First-principles data

We ran HSE on Sc on Al's site next to interstitial N in wurtzite AlN (P63mc) (charge +2, spin 1/2, about Cs symmetry, nucleus: N with 4 Al at 1.84 to 1.91 Å, 3.02 Å from the atom with the most spin, mean of 2 alike) and found that its ¹⁴N A-tensor eigenvalue of smallest magnitude is 1.22 MHz, its principal component of A(¹⁴N) with the second-largest magnitude is 1.24 MHz, its largest-magnitude principal component of the nitrogen-14 hyperfine interaction is 4.13 MHz and its core-polarization contribution to the ¹⁴N isotropic hyperfine coupling constant is -0.82 MHz.